Computed values

nickel disilicide(221) slab (Fm-3m, no. 225), outer planes as cut: Si2/Ni/Si2/Ni at depths of 0.0/0.5/0.9/1.4 Å by rev-vdW-DF2 (remark: not checked against measurements; in this method the crystal is unstable against its neighbouring phases) → γ_surf (at mid-range chemical potentials) 1.41 J/m², γ_surf (Si-poor limit) 1.40 J/m², γ_surf (Si-rich limit) 1.41 J/m²
gaseous SiF2Cl, name: chlorodifluorosilyl radical by PBE0-D3(BJ)//ωB97X-D3(BJ) (remark: this method's mean absolute error is over its lab check's limit) → adiabatic electron affinity (EA_a) 2.52 eV
one Re atom on free-standing graphene with a trivacancy, at the transition state for passing through by r2SCAN+rVV10 → absolute out-of-plane displacement from the sheet mid-plane 0.03 angstrom, net Bader charge of Re 1.49 e, closest Re–C distance 2.01 angstrom, E_def of the sheet 3.74 eV
amorphous SiO2 surface with 4.1 OH nm⁻², etch step (*O)3Si(OH) + HCl(g) → (*O)2SiCl(OH) + *OH (HCl breaking the Si-O back bond), at a site where one Si atom starts bonded to O at 1.59, O at 1.61, O at 1.64, O at 1.65 Å, 1.45 nm² cell by transition-state theory on ωB97M-V//r2SCAN+rVV10 with a CCSD(T) cluster correction (remark: r2SCAN+rVV10 missed its lab check on barriers; one patch of a glass that a learned potential made; one site of one small amorphous model; the surface is metastable, as it has a lower form) → lg(r/s⁻¹) per free surface site at 25 °C, starting from the gas at a pressure of 1 Torr -15.1, lg(r/s⁻¹) per free surface site at 250 °C, starting from the gas at a pressure of 1 Torr -7.7, lg(r/s⁻¹) per free surface site at 600 °C, starting from the gas at a pressure of 1 Torr -3.8, log10 k_ads→TS (s⁻¹) at 25 °C, adsorbed state as reactant -11.0, log10 k_ads→TS (s⁻¹) at 250 °C, adsorbed state as reactant -1.1, log10 k_ads→TS (s⁻¹) at 600 °C, adsorbed state as reactant 4.2
product complex for the gas-phase ligand-exchange reaction SiH2I2 + AlH3 → SiH3I + AlH2I, singlet by ωB97X-D3(BJ) → relative entropy at 298 K and 1 bar (vs. separated reactants) -128.5 J/(mol K), length of the additional I-Al bond between the two reactants 2.79 angstrom, Mayer bond order (MBO) of the additional I–Al bond linking the reactants 0.42, Hirshfeld fragment charge (first reactant) 0.10 e
transition state of the gas-phase silylation Pt(CH3)2(cod) + Si2H6 → Pt(SiH3)(CH3)(cod) + SiH3CH3, singlet path, step 1 of 2; cod: 1,5-cyclooctadiene by ωB97X-D3(BJ) → Pt–C distance (bond broken in the reaction) 2.13 angstrom, Pt–C Mayer BO (bond cleaved in the reaction) 0.92, d(Si–Si) of the breaking bond 2.37 angstrom, Mayer BO for the Si-Si bond that undergoes cleavage 0.88, separation of the platinum and silicon atoms between which the reaction forms a bond 2.86 angstrom, Mayer bond order (MBO) of the Pt–Si bond created during the reaction 0.19
Si2Cl6 adsorbed on Si-terminated ZrSi2(021) (axes c < a < b) by RPBE//rev-vdW-DF2 (remark: the same calculation in rev-vdW-DF2 missed its lab check) → adsorption energy ΔE_ads (exothermic negative) 0.46 eV, formation energy w.r.t. HCl(g) + SiH4(g) + H2(g) -3.55 eV
amorphous InGaZnO_x (In/Ga/Zn molar ratio 4/2/3), O atom (bonded to 3 In and 1 Zn; 2.71 Å from the defect) at interstitial H (charge -1; as a hydroxyl; nearest metals Zn at 2.5 Å, In at 2.5 Å, In at 2.5 Å, In at 2.7 Å and Zn at 2.9 Å) by r2SCAN (remark: not checked against measurements; a learned potential made the glass; it may ionize in a larger cell; metals trap two of the electrons, and in HSE06 such forms are almost never as stable as charge +1; without the cell's charged background, about 0.2 eV higher per unit of positive charge; with the core hole its sign may differ) → initial-state ΔBE(O 1s) vs. the O mean in the defect-free film -0.08 eV, ΔEB(O 1s, initial state) with respect to the same site in the defect-free cell -0.09 eV
H at the Σ11 symmetric tilt grain boundary of bcc Mo with boundary plane (332) and tilt axis [1-10], one solute atom per 0.93 nm² by RPBE (remark: only its sign in r2SCAN was checked against measurements) → Rice-Wang change in cleavage work per impurity atom (negative when embrittling), impurity at its minimum-energy site on either cleaved surface -0.58 eV
wurtzite AlN with Y on 4.17% of the cation sites, stress-free, one quasi-random Al46Y2N48 cell, single domain by LDA (remark: not checked against measurements) → stiffness matrix element C11 371 GPa, stiffness matrix element C12 143 GPa, stiffness matrix element C13 118 GPa, stiffness matrix element C33 341 GPa, stiffness matrix element C44 108 GPa
aqueous equilibrium [Co(H2O)6]²⁺ + P2O7⁴⁻ ⇌ [Co(P2O7)(H2O)4]²⁻ + 2 H2O, ligand, in any protonation state: pyrophosphate by r2SCAN-D4/SMD//B3LYP-D4 with no outer waters (remark: the same calculation in ωB97M-V/SMD missed its lab check; the method's mean absolute error on like measurements is 8.8 log units) → log10 K_assoc at T = 25 °C 28.9
gas-phase reaction SnEt → Sn + Et by r2SCAN-D4//PBE0-D3(BJ) (remark: spin-orbit coupling is treated only roughly) → bond dissociation enthalpy (BDE) at 298 K 158.8 kJ/mol